| compound | case | method | remark | direct multiphonon-emission cross section for conduction-band electron capture at 300 K, q = +1 [cm²] | direct multiphonon-emission cross section for conduction-band electron capture at 150 K, q = +1 [cm²] | direct multiphonon-emission cross section for conduction-band electron capture at 450 K, q = +1 [cm²] | direct multiphonon electron capture coefficient at 300 K for the defect in charge state +1 [cm³/s] | E<sub>a</sub> of the electron capture cross section around 300 K, defect initially in charge state +1 [eV] |
|---|---|---|---|---|---|---|---|---|
| low quartz (silicon(IV) oxide) | P<sub>Si</sub>, net magnetization 0 μB (q = +1), 1 μB (q = 0) | HSE06 + one-dimensional multiphonon theory | one charge is never the lowest (negative U); from an extrapolated curve; other routes probably dominate; such values missed their lab check badly, and real capture can be far faster | 1.4e-19 | 2e-23 | 1.1e-17 | 2.4e-12 | 0.31 |